DFT results

fluorinated bixbyite Y2O3(111), with 3.1 F per nm², reaction Y* + 3 F* + HI(g) → Y vacancy + YF2I(g) + HF(g) at a top Y atom (originally bonded to 3 O and 3 F), 1.94 nm² cell by ωB97M-V//r2SCAN+rVV10 (remark: r2SCAN+rVV10 missed its lab check on which materials etch) → overall reaction energy per removed atom 9.02 eV
ZrF₄ in amorphous form, reaction Zr* + 4 F* + 3 HNMe2(g) → Zr vacancy + ZrF(NMe2)3(g) + 3 HF(g) at a top Zr atom (originally bonded to 6 F), 1.39 nm² cell by RPBE//r2SCAN+rVV10 (remark: r2SCAN+rVV10 missed its lab check on which materials etch; one site of one small amorphous model) → overall reaction energy per removed atom 5.18 eV
fluorinated m-HfO₂(1̄11) with 18.3 F/nm², reaction Hf* + 4 F* + 3 Sn(acac)2(g) → Hf vacancy + HfF(acac)3(g) + 3 SnF(acac)(g) at a top Hf atom (originally bonded to 6 F; already out on the surface, 6.3 Å from its lattice site), in a rebuilt form of the surface, 1.31 nm² cell by RPBE//r2SCAN+rVV10 (remark: r2SCAN+rVV10 missed its lab check on which materials etch; the surface has many rebuilt forms, and lower ones may exist; the surface is metastable, as it has a lower form) → overall reaction energy per removed atom 0.18 eV
α-AlF₃(011̄2) at its sixfold-coordinated site, reaction Al* + 3 F* + HNMe2(g) → Al vacancy + AlF2(NMe2)(g) + HF(g) at a top Al atom (originally bonded to 6 F), 1.92 nm² cell by HSE06-D3(BJ)//r2SCAN+rVV10 (remark: r2SCAN+rVV10 missed its lab check on which materials etch) → overall reaction energy per removed atom 6.13 eV
six-coordinated surface site of GaF₃(011̄2), reaction Ga* + 3 F* + 3 Zn(C2H5)2(g) → Ga vacancy + Ga(C2H5)3(g) + 3 ZnF(C2H5)(g) at a top Ga atom (originally bonded to 6 F), 2.01 nm² cell by ωB97M-V//r2SCAN+rVV10 (remark: r2SCAN+rVV10 missed its lab check on which materials etch) → overall reaction energy per removed atom 3.60 eV
YF₃(010) slab with one more YF₃ unit, reaction Y* + 3 F* + 2 CH4(g) → YF(CH3)2(g) + 2 HF(g) at the added Y atom (originally bonded to 6 F), 1.66 nm² cell by r2SCAN+rVV10 (remark: this method missed its lab check on which materials etch) → overall reaction energy per removed atom 8.99 eV
HfOF₂ in amorphous form, reaction Hf* + 4 F* + 4 Hacac(g) → Hf vacancy + Hf(acac)4(g) + 4 HF(g) at a top Hf atom (originally bonded to 6 F), 1.39 nm² cell by rev-vdW-DF2//r2SCAN+rVV10 (remark: r2SCAN+rVV10 missed its lab check on which materials etch; one site of one small amorphous model) → overall reaction energy per removed atom 2.61 eV
HfF₄(100) slab with one more HfF₄ unit, reaction Hf* + 4 F* + 4 HCOOH(g) → Hf(HCOO)4(g) + 4 HF(g) at the added Hf atom (originally bonded to 6 F), 1.52 nm² cell by rev-vdW-DF2//r2SCAN+rVV10 (remark: r2SCAN+rVV10 missed its lab check on which materials etch) → overall reaction energy per removed atom 2.30 eV
(101̄0) LaCl₃, reaction La* + 3 Cl* + 2 CH3SH(g) → La vacancy + LaCl(SCH3)2(g) + 2 HCl(g) at a top La atom (originally bonded to 8 Cl), 1.96 nm² cell by rev-vdW-DF2//r2SCAN+rVV10 (remark: r2SCAN+rVV10 missed its lab check on which materials etch) → overall reaction energy per removed atom 6.17 eV
fluorinated (110)-oriented rutile SnO₂ with a surface fluorine concentration of 9.3 atoms nm⁻², reaction Sn* + 4 F* + 3 HCOOH(g) → Sn vacancy + SnF(HCOO)3(g) + 3 HF(g) at a top Sn atom (originally bonded to 5 O and 1 F), 1.29 nm² cell by HSE06-D3(BJ)//r2SCAN+rVV10 (remark: r2SCAN+rVV10 missed its lab check on which materials etch; sensitive to the slab's thickness) → overall reaction energy per removed atom 5.32 eV
(110) NiF₂, reaction Ni* + 2 F* + 2 CH3OH(g) → Ni vacancy + Ni(OCH3)2(g) + 2 HF(g) at a top Ni atom (originally bonded to 5 F), 1.20 nm² cell by ωB97M-V//r2SCAN+rVV10 (remark: r2SCAN+rVV10 missed its lab check on which materials etch) → overall reaction energy per removed atom 6.12 eV
periodic bulk crystal of BaF₂ (space group Fm-3m), etch reaction BaF2(s) + H(Me2amd)(g) → BaF(Me2amd)(g) + HF(g) (Me2amd = N,N'-dimethylacetamidinate) by ωB97M-V//r2SCAN+rVV10 (remark: only r2SCAN+rVV10 has a lab check's verdict) → overall reaction energy per removed atom 4.76 eV
ScF3(100) at its fivefold site, reaction Sc* + 3 F* + CH3COOH(g) → Sc vacancy + ScF2(CH3COO)(g) + HF(g) at a top Sc atom (originally bonded to 5 F), 1.62 nm² cell by RPBE//r2SCAN+rVV10 (remark: r2SCAN+rVV10 missed its lab check on which materials etch; includes a rearrangement of the surface; the vacancy's form may be peculiar to r2SCAN+rVV10) → overall reaction energy per removed atom 4.35 eV
bulk Ga2O3 (space group C2/m), etch reaction 1/2 Ga2O3(s) + 3 HCl(g) + 2 CH3CN(g) → GaCl3(CH3CN)2(g) + 1.5 H2O(g) by RPBE//r2SCAN+rVV10 (remark: only r2SCAN+rVV10 has a lab check's verdict) → overall reaction energy per removed atom -1.55 eV
(110) CuBr, reaction Cu* + Br* + CO(g) → Cu vacancy + CuBr(CO)(g) at a top Cu atom (originally bonded to 3 Br), 1.78 nm² cell by HSE06-D3(BJ)//r2SCAN+rVV10 (remark: not checked against measurements; the whole slab distorted, so it may not be the real surface) → overall reaction energy per removed atom 1.36 eV
chlorinated monoclinic HfO2(-111), with 9.2 Cl per nm², reaction Hf* + 4 Cl* + 4 Htfac(g) → Hf vacancy + Hf(tfac)4(g) + 4 HCl(g) (tfac = trifluoroacetylacetonate) at a top Hf atom (originally bonded to 4 O and 3 Cl), 1.31 nm² cell by r2SCAN+rVV10 (remark: this method missed its lab check on which materials etch; includes the strain of a crowded layer; may include a rearrangement of the surface) → overall reaction energy per removed atom 0.40 eV
(001) SnF₄, reaction Sn* + 4 F* + 4 Ga(NMe2)3(g) → Sn vacancy + Sn(NMe2)4(g) + 4 GaF(NMe2)2(g) at a top Sn atom (originally bonded to 6 F), 1.65 nm² cell by r2SCAN+rVV10 (remark: this method missed its lab check on which materials etch) → overall reaction energy per removed atom 4.00 eV
(101̄4) MnCl₂, reaction Mn* + 2 Cl* + H(Me2amd)(g) → Mn vacancy + MnCl(Me2amd)(g) + HCl(g) (Me2amd = N,N'-dimethylacetamidinate) at a top Mn atom (originally bonded to 5 Cl), 1.58 nm² cell by r2SCAN+rVV10 (remark: this method missed its lab check on which materials etch) → overall reaction energy per removed atom 3.19 eV
periodic bulk crystal of CoF₂ (space group P42/mnm), etch reaction CoF2(s) + 2 CH4(g) → Co(CH3)2(g) + 2 HF(g) by r2SCAN+rVV10 → overall reaction energy per removed atom 6.20 eV
(001) CuCl₂, reaction Cu* + 2 Cl* + 2 Htfac(g) → Cu vacancy + Cu(tfac)2(g) + 2 HCl(g) (tfac = trifluoroacetylacetonate) at a top Cu atom (originally bonded to 4 Cl), 1.67 nm² cell by r2SCAN+rVV10 (remark: this method missed its lab check on which materials etch; a lower magnetic state may exist) → overall reaction energy per removed atom 3.02 eV
bulk CdF2 (space group Fm-3m), etch reaction CdF2(s) + 2 pyridine(g) → CdF2(py)2(g) (py = pyridine) by RPBE//r2SCAN+rVV10 (remark: only r2SCAN+rVV10 has a lab check's verdict) → overall reaction energy per removed atom 0.41 eV
bare CoO(100), reaction Co* + 2 CF3COOH(g) → Co vacancy holding 2 H + Co(CF3COO)2(g) at a top Co atom (originally bonded to 5 O), 1.42 nm² cell by RPBE//r2SCAN+rVV10 (remark: r2SCAN+rVV10 missed its lab check on which materials etch; a structure isn't fully relaxed; its electronic state is in doubt) → overall reaction energy per removed atom 0.04 eV
CoCl2(10-14) with one added CoCl2 unit, reaction Co* + 2 Cl* + 2 CO(g) → CoCl2(CO)2(g) at the added Co atom (originally bonded to 4 Cl), 1.49 nm² cell by r2SCAN+rVV10 (remark: not checked against measurements; another spin state is close in energy) → overall reaction energy per removed atom -0.55 eV
HfF4(-111), reaction Hf* + 4 F* + Hacac(g) → Hf vacancy + HfF3(acac)(g) + HF(g) at a top Hf atom (originally bonded to 6 F), 1.78 nm² cell by HSE06-D3(BJ)//r2SCAN+rVV10 (remark: r2SCAN+rVV10 missed its lab check on which materials etch) → overall reaction energy per removed atom 2.50 eV
bulk ZnCl2 (space group Pna21), etch reaction ZnCl2(s) + HI(g) → ZnClI(g) + HCl(g) by r2SCAN+rVV10 → overall reaction energy per removed atom 1.35 eV
periodic bulk crystal of InF₃ (space group R-3c), etch reaction InF3(s) + Hacnac(g) → InF2(acnac)(g) + HF(g) (acnac = 4-iminopent-2-en-2-olate) by RPBE//r2SCAN+rVV10 (remark: only r2SCAN+rVV10 has a lab check's verdict) → overall reaction energy per removed atom 1.32 eV
fluorinated α-Al₂O₃(0001) with 10.2×10¹⁴ F/cm², reaction Al* + 3 F* + 2 NH3(g) → Al vacancy + AlF(NH2)2(g) + 2 HF(g) at a top Al atom (originally bonded to 3 F and 3 O), in a rebuilt form of the surface, 1.37 nm² cell by rev-vdW-DF2//r2SCAN+rVV10 (remark: r2SCAN+rVV10 missed its lab check on which materials etch; the surface has many rebuilt forms, and lower ones may exist) → overall reaction energy per removed atom 5.90 eV
α-phase PdCl₂(110), reaction Pd* + 2 Cl* + DME(g) → Pd vacancy + PdCl2(DME)(g) (DME = 1,2-dimethoxyethane) at a top Pd atom (originally bonded to 4 Cl), 1.55 nm² cell by RPBE//r2SCAN+rVV10 (remark: not checked against measurements) → overall reaction energy per removed atom 1.29 eV
(110) MgF₂, reaction Mg* + 2 F* + PEt3(g) → Mg vacancy + MgF2(PEt3)(g) at a top Mg atom (originally bonded to 5 F), 1.58 nm² cell by RPBE//r2SCAN+rVV10 (remark: not checked against measurements) → overall reaction energy per removed atom 3.44 eV
(110) CuCl, reaction Cu* + Cl* + CH3SH(g) → Cu vacancy + Cu(SCH3)(g) + HCl(g) at a top Cu atom (originally bonded to 3 Cl), 1.60 nm² cell by ωB97M-V//r2SCAN+rVV10 (remark: r2SCAN+rVV10 missed its lab check on which materials etch; the whole slab distorted, so it may not be the real surface) → overall reaction energy per removed atom 3.22 eV
periodic bulk crystal of ZnF₂ (space group P42/mnm), etch reaction ZnF2(s) + 2 NMe3(g) → ZnF2(NMe3)2(g) by r2SCAN+rVV10 → overall reaction energy per removed atom 0.63 eV
bare hexagonal La2O3(0001), reaction La* + 3 HCl(g) + 2 CO(g) → La vacancy holding 3 H + LaCl3(CO)2(g) at a top La atom (originally bonded to 6 O), 1.20 nm² cell by HSE06-D3(BJ)//r2SCAN+rVV10 (remark: not checked against measurements; the last uptake includes an O atom's return to its site) → overall reaction energy per removed atom -1.89 eV